DFT results

amorphous Ta2O5 film surface with an areal OH density of 4.7/nm², reaction Ru(tmm)(CO)3 → Ru(tmm)(CO)2* + CO (Ru(tmm)(CO)3 = tricarbonyl(trimethylenemethane)ruthenium) at a full inhibitor layer of (dimethylamino)trimethylsilane (bound by SiMe3(NMe2) + H* → SiC3H9* + C2H7N; 3.9 per nm²), less one molecule per cell,, 1.27 nm² supercell by r2SCAN+rVV10 (remark: one patch of a glass that a learned potential made; the slab has a lower form) → reacting Ru-O distance at the transition state 2.77 Å, reacting Ru-C distance at the transition state 2.97 Å